DFT results

| compound | case | theory | remark | result |
|---|---|---|---|---|
| α-cristobalite SiO2(101) with 4.9 single silanols per nm² | C atom (in C4H13HfN2O; bonded to 3 H and N; C-N 1.47 Å; one of 3 alike) of the adsorbed product of the step O-Hf(C5H5)(NMe2)2* + H2O → O-Hf(NMe2)2(OH)* + CpH (earlier: HfCp(NMe2)3 binds at O-H and loses NMe2 as HNMe2), coverage 0.61 per nm² | r2SCAN ΔSCF on r2SCAN+rVV10 geometries | not checked against measurements; the product may have lower forms | core-level C 1s binding-energy shift (relative to C bonded to 3 H and N in gaseous HfCp(NMe2)3) 0.23 eV; initial-state part of the C 1s shift (relative to C bonded to 3 H and N in gaseous HfCp(NMe2)3) 0.66 eV; final-state (screening) part of the C 1s shift (relative to C bonded to 3 H and N in gaseous HfCp(NMe2)3) -0.43 eV |
| pristine ruthenium (0001) substrate | C atom (bonded to 3 F and C; C-F 1.33 to 1.37 Å, C-C 1.50 Å) of intact adsorbed hexafluoroacetylacetone (enol), adsorbate coverage of 0.99 per nm² | RPBE ΔSCF on r2SCAN+rVV10 geometries | not checked against measurements | core-level C 1s binding-energy shift (relative to C bonded to 3 F and C in gaseous Hhfac, 1.34, 1.34, 1.34 and 1.52 Å from its heavy neighbours, after adding the adsorbate-free surface's work function) -2.46 eV |